DFT-PBEsol predicts that the (110) surface of Li2CsCl3 [Cmcm] (14.6 Å thin film) has a surface energy per unit area of 0.09 J m⁻².